Si-CH3-terminated amorphous SiO2 (4.1 groups per nm²), reaction BuSH → SBu* + H* (by S-H scission, opening one of the surface's Si-O bonds; BuSH = butanethiol), slab cell with a surface area of 1.45 nm² by ωB97M-V//r²SCAN+rVV10 (remark: r2SCAN+rVV10 missed its lab check on barriers; may include the release of crowding strain; one patch of a glass that a learned potential made; the slab may have a lower form) → activation barrier from the adsorbed state 1.44 eV, TS energy relative to separated reactants 0.78 eV
Si(111) with one H on each top Si atom, etch step (*Si)3SiH + NH3(g) → (*Si)2SiH(NH2) + *SiH (NH3 breaking the Si-Si back bond), A = 1.15 nm² per surface cell by HSE06-D3(BJ)//r²SCAN+rVV10 (remark: r2SCAN+rVV10 missed its lab check on barriers) → activation energy from the adsorbed state 1.83 eV, TS energy relative to separated reactants 1.71 eV, reverse activation barrier, Ea,rev 1.03 eV, largest cumulative energy rise between any state and a later one on the reaction pathway 1.83 eV